{"compound": "amorphous In-Ga-O with In:Ga = 1:2", "system": "O atom (bonded to 1 In and 2 Ga; 2.58 Å from the defect) at an O vacancy (charge +2; the missing O was bonded to 2 In and 1 Ga; nearest metals In at 2.2 Å, In at 2.3 Å, Ga at 2.8 Å, Ga at 3.3 Å and Ga at 3.5 Å)", "method": "LAK on r2SCAN geometries", "remark": "such values missed their lab check; a learned potential made the glass; includes a lasting rearrangement of the glass", "quadrupole coupling C_Q of ¹⁷O [MHz]": 5.76}
{"compound": "SiF2 on the Mo/Si-terminated (110) surface of tetragonal MoSi2", "method": "rev-vdW-DF2", "remark": "this method missed its lab check", "adsorption energy (negative if bound) [eV]": -2.12, "formation energy (against HF(g), SiH4(g) and H2(g)) [eV]": -3.21}
{"compound": "polar Pca2₁ phase of HfO2 with 12.5 cat.% La and 6.25 cat.% Mo", "system": "cell and ions relaxed to zero stress, single Hf26La4Mo2O64 SQS cell, single-domain state, 1 along the long axis, 3 along P measured from the fluorite phase", "method": "r2SCAN+rVV10", "remark": "not checked against measurements", "elastic constant C11 [GPa]": 276, "elastic constant C22 [GPa]": 343, "elastic constant C33 [GPa]": 342, "elastic constant C23 [GPa]": 126, "elastic constant C13 [GPa]": 92, "elastic constant C12 [GPa]": 119}
{"compound": "0.25 ML O(fcc)/Ir(111)-(2×2)", "system": "C atom (bonded to H and 2 C, and to Ir of the surface) of intact adsorbed (1,3-cyclohexadiene)(methylcyclopentadienyl)iridium, adsorbed at a surface density of 0.98 × 10¹⁴ per cm²", "method": "r2SCAN ΔSCF on r2SCAN+rVV10 geometries", "remark": "its lab check passed, but had no case like this; partly dissociated, with a bond stretched by over 18%; a bond of the surface opens", "core-level C 1s binding energy (from the Fermi level, calibrated to one measured line) [eV]": 283.24}
{"compound": "TiSi", "space_group": "Pnma, orthorhombic", "system": "N_i-V_Ti complex", "method": "LAK + defect scattering theory", "remark": "not checked against measurements; only the initial slope, as a whole at.% may add far less", "residual resistivity in the dilute limit (averaged over directions) [μΩ cm per at.%]": 123}
{"compound": "bare monoclinic HfO2(-111)", "system": "surface Hf atom (bonded to 6 O, and to C of the adsorbate; 1.1 Å below the adsorbate-free surface's top heavy atom) beside intact adsorbed CO, coverage 0.76 per nm²", "method": "r2SCAN on r2SCAN+rVV10 geometries", "Bader charge of Hf (ground state) [e]": 2.63, "Bader charge of Hf (with the core hole, counting its charge) [e]": 2.76}
{"compound": "isolated lead adatom on TiN(111) with NH groups filling all nitrogen sites of the next growth layer", "method": "transition-state theory on rev-vdW-DF2 with r2SCAN+rVV10's prefactor", "remark": "the same calculation in r2SCAN+rVV10 missed its lab check on barriers; an idealized termination", "rate per path of hopping in the easiest direction (25 °C) [s⁻¹]": 7.7e+06, "rate per path of hopping in the easiest direction (100 °C) [s⁻¹]": 1.1e+08, "rate per path of hopping in the easiest direction (250 °C) [s⁻¹]": 2.2e+09, "rate per path of hopping in the easiest direction (400 °C) [s⁻¹]": 1.2e+10}
{"compound": "amorphous InGaZnO4 with 6.9 OH per nm²", "system": "band of the bend of OH bonded to two Zn (the higher in wavenumber of 2 such; one mode per cell) at the reacting site after the step O-H* + HfCl4 → O-HfCl3* + HCl, 1.2 nm² cell", "method": "DFT-PBEsol", "remark": "not checked against measurements; one small patch, and a learned potential made the glass; the product may have lower forms; rough, from few k-points", "infrared intensity (per cell, summed over both in-plane directions) [km/mol]": 130}
{"compound": "amorphous mixed oxide of indium, gallium and zinc in the atomic proportions 1:1:4", "system": "Zn atom (with a share of the trapped electrons; neighbours O at 1.98, 1.98 and 2.16 Å; nearest metal Zn at 2.51 Å; 1.51 Å from the defect) at an O vacancy (charge 0; the missing O was bonded to 1 In and 3 Zn; nearest metals Zn at 1.5 Å, Zn at 1.6 Å, Zn at 1.6 Å, In at 2.4 Å and Zn at 3.6 Å)", "method": "r2SCAN ΔSCF", "remark": "not checked against measurements; a learned potential made the glass", "core-level Zn 2p binding-energy shift (relative to its element's mean in the defect-free film) [eV]": 0.46}
{"compound": "α-quartz GeO2", "space_group": "P3121, trigonal", "system": "Hf_Ge-N_O complex, ground-state configuration in each charge state", "method": "DFT-r2SCAN", "remark": "the supercell may bias an open shell's anisotropy; not checked against measurements", "lowest principal value of the elastic dipole (positive if it expands the crystal) (charge +1, Fermi level at the valence band top) [eV]": -4.2, "middle principal value of the elastic dipole (positive if it expands the crystal) (charge +1, Fermi level at the valence band top) [eV]": 2.9, "highest principal value of the elastic dipole (positive if it expands the crystal) (charge +1, Fermi level at the valence band top) [eV]": 9.7}
{"compound": "α-cristobalite SiO2(101) surface with 4.9 single silanol groups per nm²", "system": "surface O atom (bonded to Si, and to Bi of the adsorbate; 0.4 Å below the adsorbate-free surface's top heavy atom) beside the adsorbed product of the step O-BiCl2* + Sb(SiMe3)3 → O-BiCl(Sb(SiMe3)2)* + SiMe3Cl (earlier: BiCl3 binds at O-H and loses Cl as HCl), adsorbed at a surface density of 0.61 × 10¹⁴ per cm²", "method": "r2SCAN ΔSCF on r2SCAN+rVV10 geometries", "remark": "its lab check passed, but had no case like this; the product may have lower forms; less sure, as electrons probably drifted into a level that the hole pulls down", "core-level O 1s binding energy (from the vacuum level of the adsorbate-free surface, calibrated to one measured line) [eV]": 536.27, "core-level O 1s binding-energy shift (relative to the substrate's own line) [eV]": -1.70, "final-state (screening) part of the O 1s shift (relative to the substrate's own line) [eV]": -1.04}
{"compound": "one Hf adatom on pristine θ-TaN(0001) with Ta termination", "method": "rev-vdW-DF2", "remark": "the same calculation in r2SCAN+rVV10 missed its lab check on barriers", "hopping diffusion barrier in the easiest direction [eV]": 0.217}